We ran hybrid DFT (HSE06) on the (1 1 0) surface of Ti2Ru3Ni2Al3 (C2/m, monoclinic) (8.0-Å-thick slab) and found that its computed E_g is 0.0 eV.

We ran vdW-DF-C09 on the (0 0 1) surface of TiV3 (Cmcm, orthorhombic) (10.5-Å-thick slab) and found that its mean density of states in a window of roughly ±0.2 eV centred on E_F is 1.608 states/eV per atom.

We ran hybrid DFT (HSE06) on CuMnSnSe4 (Imma, orthorhombic) and found that its largest on-site spin moment is 4.309 Bohr magnetons.

When a chlorine dopant on a phosphorus site in Ba4GeP (P4/mmm, tetragonal) (substituted fraction x = 1/4) is calculated with PET-MAD-S 1.6 (machine-learned potential), the substitution energy E_sub is -0.1 eV.

We ran hybrid DFT (HSE06) on an antimony dopant on a magnesium site in Ca3MgO4 (Cmmm, orthorhombic) (substituted fraction x = 1/4) and found that its computed largest E_g near the Fermi energy is 2.436 eV and its computed HOMO-LUMO gap is 0.000 eV.

We ran DFT (LDA) on Cu6AsPS4Se4 (Amm2, orthorhombic) (remark: doubtful: it includes the strain energy of another functional's geometry) and found that its ΔH_f is -0.2 eV/atom.

We ran TASK on FrLiZnSe2 (I-4m2, tetragonal) and found that its directionally averaged hole effective mass (harmonic mean) is 0.672 m0.

We ran HSEsol on the (1 0 0) surface of orthorhombic AgInS2 (7.0-Å-thick slab) and found that its EA is 4.4 eV.

When the (1 0 0) surface of Zr2IrPtSi2 (Pmn21, orthorhombic) (7.8-Å-thick slab) is calculated with DFT (PBEsol), the electron work function is 4.5 eV.

We ran hybrid DFT (HSE06) on a neutral O vacancy in cubic perovskite SrFeO3 (Pm-3m) (35-atom cell) and found that its mean density of states in a window of roughly ±0.4 eV centred on E_F is 0.048 states/eV per atom, its DOS spin polarization near E_F is 99.74 %, its total magnetization of the cell is 30 Bohr magnetons and its largest on-site spin moment is 3.923 Bohr magnetons.

When Pu2Rh2In (P4/mbm, tetragonal) is calculated with DFT (r2SCAN), the V/N is 21 Å3/atom.

We ran RPA@r2SCAN on LaRh3In4 (Im-3m, cubic) and found that its ΔH_f is 0.0 eV/atom.

We ran rVV10 on a 2D slab of Mo4ReS8Se2 (Cm, monoclinic) (1 layer thick) and found that its ΔH_f is -0.7 eV/atom.

We ran hybrid DFT (HSE06) on a tin dopant on an arsenic site (site 2 of 2) in Ca8As5S (I-4, tetragonal) (substituted fraction x = 1/10) and found that its substitution energy E_sub is 1.3 eV.

We ran DFT (PBEsol) on Zr8Al3In (Imm2) and found that its V/N is 20 Å3/atom.

We ran vdW-DF3-opt2 on Al substituting for Mg in BaMg2Au4Zn (R-3m) (25% Al) and found that its mean density of states in a window of roughly ±0.4 eV centred on E_F is 0.392 states/eV per atom.

We ran hybrid DFT (HSE06) on Sc4TiIn5 (P4/mmm, tetragonal) and found that its computed E_g is 0.0 eV.

When Rb2SrZn2Se4 (C2/m, monoclinic) is calculated with DD-r2SCANH, the computed E_g is 3.3 eV.

We ran r2SCAN+SOC on the (0 0 1) surface of SrPt4Ga2 (P42/mnm, tetragonal) (6.0-Å-thick slab) (remark: doubtful: it includes the strain energy of another functional's geometry) and found that its surface energy γ is 1.5 J/m2.

We ran vdW-DF-C09 on a neutral gold self-interstitial in NaAuO2 (P21/m, monoclinic) (32-atom simulation cell) and found that its computed largest E_g near the Fermi energy is 0.820 eV and its computed HOMO-LUMO gap is 0.000 eV.

When the (1 0 0) surface of LaRu2Ge2 (I4/mmm, tetragonal) (4.3-Å-thick slab) is calculated with hybrid DFT (HSE06), the computed E_g is 0.0 eV.

We ran DFT (LDA) on a silicon dopant on a germanium site in HfCoGe (P4/nmm, tetragonal) (substituted fraction x = 1/8) and found that its mean density of states in a window of roughly ±0.4 eV centred on E_F is 0.731 states/eV per atom.

We ran DFT (PBEsol) on a sulfur dopant on an oxygen site in Sr3NiPbO6 (R-3c, rhombohedral) (substituted fraction x = 1/24) and found that its total magnetization of the cell is 7.932 Bohr magnetons and its largest on-site spin moment is 1.497 Bohr magnetons.

We ran hybrid DFT (HSE06) on Sc8C2BiPb3 (Amm2, orthorhombic) and found that its V/N is 22 Å3/atom.

When Co3Pd3HfGe4 (Pm, monoclinic) is calculated with DFT (r2SCAN), the ΔH_f is -0.3 eV/atom.

When the (1 0 0) surface of alpha-HoSF (7.5-Å-thick slab) is calculated with DFT (PBEsol), the largest on-site spin moment is 3.778 Bohr magnetons.

We ran r2SCAN+D3(BJ) on Ga3AlBAs5 (Imm2) and found that its directionally averaged hole effective mass (harmonic mean) is 0.174 m0.

We ran HISS on the (0 0 1) surface of SrAg2Te2 (C2/c, monoclinic) (6.8-Å-thick slab) and found that its ionisation energy is 5.2 eV.

When a neutral O vacancy (6-fold site) in Ba2LaNbO6 (I4/m) (40-atom cell) is calculated with MS0 (remark: doubtful: the moment doesn't fit the electron count, so bands are partly filled on this k-mesh), the total magnetization of the cell is 1.333 Bohr magnetons and the largest on-site spin moment is 0.096 Bohr magnetons.

We ran r2SCAN+rVV10 on a titanium dopant on a scandium site (next to 5 Cl and 1 Co) in Sc7CoCl12 (R-3, rhombohedral) (substituted fraction x = 1/14) and found that its total magnetization of the cell is 1 Bohr magnetons and its largest on-site spin moment is 0.861 Bohr magnetons.

We ran PET-OMat-S (machine-learned potential) on MgHfCd2 (P4/mmm) and found that its V/N is 21 Å3/atom.

When ordered Hf0.5Zr0.5Sb0.5As0.5 (P-6m2, hexagonal) is calculated with r2SCAN+rVV10, the mean density of states in a window of roughly ±0.4 eV centred on E_F is 0.296 states/eV per atom.